Calculated properties

AgNaF$_2$ (space group R-3m), (100) face, 13.6 Å thick film by HSE => computed minimum direct energy gap 3.761 eV
B-tantalum pentoxide (space group C2/c), (001) face, 13.4 Å thick film by LDA => computed E$_g$ 2.64 eV [expt.: bulk Ta2O5 (phase not stated): band gap 4.2 eV (300 K)]
VTi$_3$Te$_8$ (space group R-3m), free-standing 2D crystal, thickness of 2 layers by r2SCAN+D3(BJ) => average nearest-neighbor distance ⟨d$_{NN}$⟩ 2.750 Å, geometric thickness (center to center of the outermost atoms) 10.34 Å, mean spacing of neighbouring layers 6.880 Å
Rh$_3$Ta (space group R-3m), (0001) face, 4.4 Å thick film by r2SCAN+SOC => surface energy 2.43 J m⁻²
Rh$_2$Pt$_2$Ca$_3$Ge$_4$ (space group Immm) by LDA => N(E) within ~0.4 eV of E$_F$ 0.411 states/eV per atom
Sc$_5$Se$_4$ (space group I4/m), neutral vacancy on the Sc sublattice (4-fold site), 27-atom simulation cell by GGA-PBEsol => N(E) within ~0.4 eV of E$_F$ 0.805 states/eV per atom
ordered Mg$_{0.5}$Cd$_{0.5}$Te (space group Pmn2$_1$), neutral Mg-on-Cd antisite defect, 32-atom simulation cell, with respect to the elemental phases by r²SCAN => formation enthalpy -0.99 eV
HfPtPd2 (space group P4/mmm), Cu substituting for Pd, 12.5% Cu by r²SCAN => N(E) within ~0.4 eV of E$_F$ 0.601 states/eV per atom
MnK$_2$Cl$_4$Br$_2$ (space group I4/mmm), (101) face, 22.6 Å thick film by GGA-PBEsol => CBM depth below vacuum 5.41 eV
ordered Cd$_{0.5}$Hg$_{0.5}$Te (space group I-42d), Ga on the Cd site, 1 out of 8 by r2SCAN+rVV10 (remark: doubtful) => energy of substitution 0.75 eV
ordered InP$_{0.375}$As$_{0.625}$ (space group Cm) by HSE => computed largest energy gap near the Fermi level 0.712 eV, computed ε(lowest unoccupied) − ε(highest occupied) 0.712 eV
alpha-germanium selenide (space group Pnma) by LDA => computed largest energy gap near the Fermi level 0.795 eV, computed ε(lowest unoccupied) − ε(highest occupied) 0.795 eV [expt.: band gap 1.16 eV (orthorhombic)]
Ni$_2$LiIO$_6$ (space group R3) by SCAN+rVV10 => largest on-site spin moment 1.650 μ_B
Mo$_2$WNb$_3$ (space group Cmmm) by MACE-MPA-0 (machine-learned potential) => lowest zone-centre optic mode frequency (negative when imaginary) 118.8 1/cm
Mo$_8$W$_2$Nb (space group C2/m), (110) face, 8.3 Å thick film by WC => N(E) within ~0.2 eV of E$_F$ 0.929 states/eV per atom
AgPt$_8$ (space group P-31m) by LDA => N(E) within ~0.2 eV of E$_F$ 1.501 states/eV per atom
Fe$_3$Si$_4$ (space group C2/m), (010) face, 7.2 Å thick film by r²SCAN => surface energy 1.86 J m⁻²
Cu$_3$Ag$_5$ (space group Cm) by r²SCAN => a-axis length 5.632 Å, lattice constant b 5.632 Å, lattice parameter c 8.136 Å
In$_2$Pt, (101)-oriented slab, ≈11-Å-thick layer by r²SCAN (remark: doubtful) => N(E) within ~0.2 eV of E$_F$ 0.450 states/eV per atom
VNbC (space group C2/m), neutral vacancy on the C sublattice (next to 4 Nb and 2 V), 36-atom simulation cell by r²SCAN => mean radial displacement of the defect's first coordination shell (positive outward) 0.042 Å, greatest distance moved by any host atom 0.127 Å
ordered In$_{0.25}$Ga$_{0.75}$Te$_{0.25}$Se$_{0.75}$ (space group P1) by r2SCAN+D3(BJ) => a-axis length 3.907 Å, lattice constant b 6.739 Å, lattice parameter c 16.95 Å
Ta$_3$Sr$_4$NaO$_{12}$ (space group Im-3m) by GGA-PBEsol => average electronic part of the relative permittivity 4.589, long-wavelength index of refraction (isotropic average) 2.142, optical birefringence (extraordinary minus ordinary) 0.000
Ag$_5$Ba$_3$, (110)-oriented slab, ≈9-Å-thick layer by mTASK => computed E$_g$ 0.00 eV
AgH$_3$NBr (space group P2$_1$/m), (010) face, 14.8 Å thick film by HISS (remark: doubtful: it includes the strain energy of another functional's geometry) => surface energy 0.07 J m⁻²